Simulation summary

Crystal, Case, Method, Remark, Isotropic ¹⁷⁷Hf hyperfine coupling a [MHz], Axial ¹⁷⁷Hf hyperfine coupling b (A∥ = a + 2b) [MHz]
ferroelectric orthorhombic hafnium oxide, "oxygen monovacancy next to a silicon-for-hafnium substitution (V_{O}–Si_{Hf}), charge -3, spin 1/2, on the O site with 3 Hf at a mean 2.10 Å, about C1 symmetry, nucleus: Hf with 6 O at 2.03 to 2.23 Å, 3.14 Å from the atom with the most spin", PBEsol on HSE06 geometries, "hardly checked against measurements for such a metal; the electron may be partly the host's own; the orbital term is left out, and may be large; the isotropic part lacks core polarization", 175, 9.71